Calculated properties

Within r²SCAN, Au₂SbSc₅ (space group I4/mcm) is found to have a position of the reflectivity dip of 460 nm and a R at the reflectance dip of 35 %.
Within r²SCAN, Cu₅Pd₆S (space group Immm) is found to have a density of states at the Fermi level of 0.35 per eV per atom.
CrMnRuSb (space group F4̄3m) was studied in r²SCAN, where its Cr 3d orbital occupancy per atom equals 5.2, its occupied Cr 3d band center relative to the Fermi level equals -2.92 eV, its Mn 3d orbital occupancy per atom equals 5.6, its occupied Mn 3d band center relative to the Fermi level equals -3.56 eV, its Ru 4d orbital occupancy per atom equals 7.7 and its occupied Ru 4d band center relative to the Fermi level equals -2.99 eV.
Within r2SCAN + spin-orbit coupling, Ba₄O₁₀Sn₃ (space group Cmce) is found to have a spin-splitting energy ΔE (VB) of 0.00 meV, a VB spin-splitting coefficient α of 0.00 eV Å, a conduction-band spin splitting of 0.00 meV and a coefficient α of the linear-in-k spin splitting in the conduction band of 0.00 eV Å.
Within r2SCAN+rVV10, Cs₃Np₂S₆U (space group C2/m) is found to have a partial DOS of U 6d states at E_F per eV and U atom of 0.053, a partial DOS of U 5f states at E_F per eV and U atom of 0.89, a partial DOS of Np 6d states at E_F per eV and Np atom of 0.078, a partial DOS of Np 5f states at E_F per eV and Np atom of 0.084 and a partial DOS of S 3p states at E_F per eV and S atom of 0.024.
Within r2SCAN+rVV10, FrGa3Cl8 (space group C2/m) is found to have an electron effective mass m* of 1.90 m0.
ordered Cs₁.₅Rb₀.₅MgCl₄ (space group P3̄m1) was studied in r2SCAN+rVV10, where its nearest-neighbour bond length d(Mg–Cl) equals 2.28 angstrom, its nearest-neighbour bond length d(Rb–Cl) equals 3.05 angstrom and its nearest-neighbour bond length d(Cs–Cl) equals 3.27 angstrom.
Tl2TeS8 (space group P-1) was studied in r2SCAN+rVV10 shifted to the HSE06 gap, where its refractive index n (λ → ∞) equals 2.71, its electronic part of the relative permittivity (ε_el) equals 7.35, its refractive index at 589 nm equals 3.23, its birefringence Δn at long wavelengths equals 0.676, its birefringence at 589 nm equals 0.952 and its direct absorption edge (α = 1 μm⁻¹) equals 2.04 eV.
Hf₄S₈Sn (space group R3̄m) was studied in r²SCAN, where its Hf 5d orbital occupancy per atom equals 2.8, its Sn 5s orbital occupancy per atom equals 1.9, its occupied Sn 5s band center relative to the Fermi level equals -6.80 eV, its Sn 5p orbital occupancy per atom equals 1.4, its S 3p orbital occupancy per atom equals 4.6 and its occupied S 3p band center relative to the Fermi level equals -4.41 eV.
Within r²SCAN, B₂Co₅Sc₂Zn (space group P4/mbm) is found to have a nearest-neighbour bond length d(Co–B) of 2.05 angstrom, a nearest-neighbour bond length d(Sc–B) of 2.49 angstrom and a nearest-neighbour bond length d(Co–Zn) of 2.50 angstrom.
Within r²SCAN, MgPdGa2 (space group Cmcm) is found to have a 11 component of the elastic stiffness tensor in Voigt notation of 131 GPa, a 12 component of the elastic stiffness tensor in Voigt notation of 67.4 GPa, a 13 component of the elastic stiffness tensor in Voigt notation of 95.6 GPa, a 22 component of the elastic stiffness tensor in Voigt notation of 151 GPa, a 23 component of the elastic stiffness tensor in Voigt notation of 71.3 GPa and a 33 component of the elastic stiffness tensor in Voigt notation of 103 GPa.
C₁₂H₁₈N₂O₂ (space group C2/c) was studied in r2SCAN+rVV10, where its E_f equals -0.19 eV per atom.
LuPdIn (space group P-62m) was studied in r²SCAN, where its Lu 5d orbital occupancy per atom equals 2.0, its occupied Lu 5d band center relative to the Fermi level equals -2.52 eV, its Lu 4f orbital occupancy per atom equals 14, its occupied Lu 4f band center relative to the Fermi level equals -5.16 eV, its Pd 4d orbital occupancy per atom equals 9.3 and its occupied Pd 4d band center relative to the Fermi level equals -3.42 eV.
Zr2Ta3Fe (space group P63/mmc) was studied in r²SCAN, where its saturation magnetic polarisation J_s equals 0.020 T and its spin polarization at the Fermi level equals 12 %.
Mg₂Pt₉Sc (space group P4/mmm) was studied in r²SCAN, where its interband ε_2 averaged over 800–2500 nm equals 33.
Within r²SCAN, Ta3Mo5 (space group Im-3m) is found to have a modulus of elasticity in shear of 101 GPa, an E of 268 GPa, a Poisson's ratio σ of 0.32, a crystallographic density D_x of 13 g/cm³, a K of 252 GPa and an A^U of 0.40.